Calculated properties

## h-MgO in P63/mmc
GW (G₀W₀@PBE) results
calculated bandgap energy: 5.48 eV
measured: MgO (rock-salt, Fm-3m): band gap = 8.0 eV (approximate value)

## Cl₆Cs₂PbSn in P4/mmm, ε_biax = +2% in the (001) plane
GW (G₀W₀@PBE) results
calculated bandgap energy: 2.14 eV

## AlAsIn₂P₂ in P3m1
HSE results
calculated bandgap energy: 1.42 eV

## ordered Sn₀.₅Si₀.₅C in P3m1, P3m1 chemical order, 25% hetero-pairs
GGA-PBEsol results
calculated bandgap energy: 0.92 eV

## GaSeTeTl, 2D slab
GGA-PBE results
calculated bandgap energy: 0.00 eV

## CdS₃SeZn₃ in P3m1, biaxially strained by +4.5% in the (0001) plane, cell otherwise fixed
PBE+D3(BJ) results
calculated bandgap energy: 1.22 eV

## F₂P₂PtRh in P3m1, under 1.5 GPa pressure
r2SCAN+rVV10 results
calculated bandgap energy: 0.00 eV

## Al₃As₂Sb in Imm2, biaxially strained by +2% in the (001) plane, cell otherwise fixed
HSE06@PBE results
calculated bandgap energy: 1.71 eV

## Hf2Nb2TiC5 in I4mm, at 6 GPa
GGA-PBE results
calculated bandgap energy: 0.00 eV

## Mo₂NbReS₈, 2D slab, +2% in-plane biaxial strain
GGA-PBEsol results
calculated bandgap energy: 0.87 eV

## CdSiMoO6 in P312, +3.6% uniaxial strain along [1-100]
GW (G₀W₀@PBE) results
calculated bandgap energy: 3.10 eV

## polar orthorhombic HfO₂ in Pca2₁, ε_biax = +3% in the (001) plane
GW (G₀W₀@PBEsol) results
calculated bandgap energy: 6.11 eV
measured: unstrained HfO2 (monoclinic, P21/c): band gap = 6.0 eV (approximate)

## ordered In₀.₂₅Al₀.₇₅N in Cm, [001] axis strained uniaxially by -1%
HSE06@PBE results
calculated bandgap energy: 3.53 eV

## IrSi in P2₁3
PBEsol0 results
calculated bandgap energy: 0.00 eV

## N₄Si₃ in P6₃/m, 20 GPa, relaxed from P63/m
r²SCAN results
calculated bandgap energy: 5.16 eV
measured: N4Si3 (amorphous) at ambient pressure: band gap = 5.0 eV (approximate value)

## HfTiO4 in I-4m2, at 10 GPa
HSE results
calculated bandgap energy: 3.80 eV
measured: HfTiO4 (orthorhombic, Pbcn): optical gap = 3.42 eV (film, as deposited, indirect allowed transition, XPS Hf:Ti 0.48:0.52, optical absorption)